DFT results

r²SCAN+rVV10 gives CdBeTe2 [Cm] a mean Cd Bader volume of 23.5 Å^3, a mean Be Bader volume of 3.2 Å^3 and a mean Te Bader volume of 42.4 Å^3.
r²SCAN shifted to the HSE06 gap predicts that monoclinic Cu1 Ge2 O6 Zn1 [C2/c] has an energy at which direct absorption first reaches 1 per micrometre of 3.94 eV, a computed excess of the optical onset over the energy gap of 0.27 eV, an energy at which direct absorption first reaches 10 per micrometre of 4.60 eV, an α_dir(589 nm) of 0.00 per μm and an ideal solar cell efficiency for a 0.5 μm thick absorber with direct absorption only of 0.0 %.
DFT (r2SCAN) predicts that Hf3GeP2 [Immm] has a Hf–P nearest-neighbor distance of 2.60 Å and a Hf–Ge nearest-neighbor distance of 2.64 Å.
r²SCAN+rVV10 predicts that Cs2Cu2AuI6 [C2/m] has a computed electronic band gap of 0.14 eV.
DFT (r2SCAN) gives Fe3Ru [Pmmn] a computed electronic band gap of 0.00 eV.
r²SCAN+rVV10 gives monoclinic Po3 Sc2 [C2/m] a number of electrons in occupied 3d states per Sc atom of 1.7, a band center ε_3d − EF of occupied Sc states of -2.50 eV, a number of electrons in occupied 6p states per Po atom of 4.6 and a band center ε_6p − EF of occupied Po states of -2.73 eV.
DFT (r2SCAN) gives hexagonal O2 Se1 Y2 [P63/mmc] an electric field gradient (EFG) Vzz at yttrium nuclei of -0.25 ×10²¹ V/m², a ηQ(Y) of 0.00, an electric field gradient (EFG) Vzz at oxygen nuclei of -1.78 ×10²¹ V/m², a ηQ(O) of 0.00, an O NQCC (absolute value) of 1.10 MHz and a max. NQR freq. (O) of 0.330 MHz.
DFT (r2SCAN) predicts that tetragonal ordered CuSe0.5S0.5 [I-42d] has an ε″ (interband, 3 eV) of 2.0 and an ε″ (interband, 5 eV) of 1.3.
DFT (r2SCAN) gives rhombohedral Rh3 Sn1 Sr2 [R-3m] an absorption cross section per unit volume of a small sphere in water from 400 to 700 nm of 24 μm²/μm³ and an absorption cross section per unit volume of a small sphere in water from 700 to 1350 nm of 5.4 μm²/μm³.
DFT (r2SCAN) gives monoclinic Bi1 Ni1 Ti3 [P21/m] a C46 of 11.4 GPa.
DFT (r2SCAN) gives orthorhombic F7 K1 Tl2 [Cmmm] a hull distance of 26 meV per atom, an atomisation energy per atom of 3.36 eV per atom, a crystal density of 5.85 g/cc and a spin-orbit-corrected formation energy per atom of -2.214 eV per atom.
DFT (r2SCAN) predicts that cubic In2 Li1 Ru1 [Fm-3m] has a C11 of 135 GPa, a C12 of 93.2 GPa and a C44 of 76.5 GPa.